Calculated properties

h-BN (P63/mmc), vacancy of N next to interstitial H, at the measured lattice, charge +1, spin 1/2, about Cs symmetry, nucleus: B with 1 H at 1.22 Å and 2 N at 1.42 Å, 2.77 Å from the atom with the most spin by DD-PBE0 on HSE06 geometries (remark: this charge is never the stable one) -> isotropic ¹¹B hyperfine coupling a 84.6 MHz, axial ¹¹B hyperfine coupling b (A∥ = a + 2b) 9.21 MHz, quadrupole coupling eQVzz/h of ¹¹B 4.12 MHz, net spin on the atom (in its Voronoi cell) 0.058 electrons
4H-carborundum, complex formed by B incorporated on the Si sublattice and B incorporated on the Si sublattice (BSi–BSi), 4H polytype, charge -1, spin 1/2, on the hexagonal site of Si and the hexagonal site of Si, about C1 symmetry, nucleus: B with 4 C at 1.67 to 1.79 Å, part of the defect, 1.67 Å from the atom with the most spin by PBEsol on HSE06 geometries -> isotropic ¹¹B hyperfine coupling a -13.5 MHz, axial ¹¹B hyperfine coupling b (A∥ = a + 2b) 1.41 MHz, quadrupole coupling eQVzz/h of ¹¹B -0.60 MHz, net spin on the atom (in its Voronoi cell) 0.005 electrons
diamond cubic Si (Fd-3m), B on Si's site next to interstitial Mn, charge +1, spin 5/2, about C3v symmetry, nucleus: B with 4 Si at 2.09 to 2.18 Å and 1 Mn at 2.21 Å, part of the defect, 2.21 Å from the atom with the most spin by PBEsol on HSE06 geometries -> isotropic ¹¹B hyperfine coupling a -3.55 MHz, axial ¹¹B hyperfine coupling b (A∥ = a + 2b) 0.55 MHz, quadrupole coupling eQVzz/h of ¹¹B -0.69 MHz, net spin on the atom (in its Voronoi cell) 0.100 electrons
beta-Si3N4 (P63/m), B on Si's site next to P on Si's site, charge -1, spin 1/2, about C1 symmetry, nucleus: B with 4 N at 1.59 to 1.61 Å, part of the defect, 3.04 Å from the atom with the most spin by HSE06 (remark: this charge is never the stable one; in a test radical the isotropic part was over 25% off the all-electron value) -> isotropic ¹¹B hyperfine coupling a 64.7 MHz, axial ¹¹B hyperfine coupling b (A∥ = a + 2b) 5.86 MHz
α-quartz SiO2 (P3221), B on Si's site next to Ga on Si's site, charge -1, spin 1/2, about C1 symmetry, nucleus: B with 4 O at 1.43 to 1.53 Å, part of the defect, 1.53 Å from the atom with the most spin by PBEsol on HSE06 geometries -> isotropic ¹¹B hyperfine coupling a -15.2 MHz, axial ¹¹B hyperfine coupling b (A∥ = a + 2b) 2.29 MHz, quadrupole coupling eQVzz/h of ¹¹B 0.65 MHz, net spin on the atom (in its Voronoi cell) -0.012 electrons